compound & symmetry & case & method & remark & result \\
\hline
Ar–Br pair (neutral atoms, isolated) & - & lowest of the calculated electronic states & scalar-relativistic r2SCAN & - & energy gap between the two lowest electronic configurations found at 3 Å 0.25 eV \\
CH2C(ads) on NbSi2(10-12) with Si termination & - & - & r2SCAN+rVV10//rev-vdW-DF2 & the same calculation in rev-vdW-DF2 missed its lab check & formation energy referenced to gas-phase CH4 and H2 2.09 eV \\
Co(CH2CHCH2)(CO)2* dissociation into Co(CH2CHCH2)(CO)* and CO* on the Al/Co-terminated CoAl(110) surface & - & - & harmonic transition-state theory on RPBE//rev-vdW-DF2 & an earlier saddle may be higher & log10 of the forward rate constant in s⁻¹ at 200 °C 10.8; log10 of the forward rate constant in s⁻¹ at 300 °C 11.2; log10 of the forward rate constant in s⁻¹ at 400 °C 11.5; log10 of the reverse rate constant in s⁻¹ at 300 °C, per site at unit coverages 11.6 \\
vacuum-separated ZrO2 (100) slab containing 6 cation planes and constructed from the antipolar orthorhombic structure (space group Pbca) & - & orientation given for a 10.1 × 5.3 × 5.1 Å bulk cell, each surface carrying 1 adsorbed HCl per 27 Å² & HSE06 on r2SCAN+rVV10 geometries & this method missed its lab check; sensitive to the arrangement of H; the k-mesh can miss a band edge & ionization energy (IE) from the bulk VBM to the mean vacuum level of the two faces 9.17 eV \\
Mn–Re pair (neutral atoms, isolated) & - & lowest-energy electronic solution found, head-on encounter, energy as E_CM & scalar-relativistic MP2 & not checked against measurements; lacks spin-orbit coupling, which matters here; far from CCSD(T), as second order isn't enough & internuclear separation at closest approach for E = 10 eV 1.379 angstrom; internuclear separation at closest approach for E = 30 eV 1.247 angstrom \\
monoclinic HfZrO4 & Pc & Mg(Hf)–N(O) pair, chemically ordered alloy, most stable configuration at every charge state & HSE06 & the supercell may bias an open shell's anisotropy; not checked against measurements & formation energy change ΔE_form at the VBM for defect charge +2 and a -1.5% hydrostatic change in cell volume 69 meV; formation energy change ΔE_form at the VBM for defect charge +2 and a +1.5% hydrostatic change in cell volume -86 meV; formation enthalpy change of the defect in charge state +2 with -2% equibiaxial strain in the (001) plane, Fermi energy at the valence-band edge 72 meV; formation enthalpy change of the defect in charge state +2 with +2% equibiaxial strain in the (001) plane, Fermi energy at the valence-band edge -170 meV; change in defect formation energy at -1% strain under uniaxial stress along [100], charge state +2, Fermi level at the VBM 16 meV; change in defect formation energy at +1% strain under uniaxial stress along [100], charge state +2, Fermi level at the VBM -19 meV \\
monoclinic InGaZnO4 & P2/m & V(Zn), Ga and Zn ordered in rows, charge +1, spin 1/2, about C1 symmetry, nucleus: In with 6 O at 2.09 to 2.37 Å, 2.37 Å from the atom with the most spin & r2SCAN on HSE06 geometries & the state is in doubt & indium-115 quadrupole coupling constant eQV_zz/h 194 MHz; site spin magnetisation (Voronoi-cell integration) 0.006 electrons \\
hexagonal Ti5Si3 & P63/mcm & Na(Ti), most favorable crystallographically distinct site, rich conditions limited only by the pure elements or spontaneous vacancies, no other intermetallics or compounds included & RPBE on r2SCAN geometries & not checked against measurements & heat of solution of bulk sodium at the Ti-rich limit 2.85 eV; heat of solution of bulk sodium at the Si-rich limit 1.65 eV \\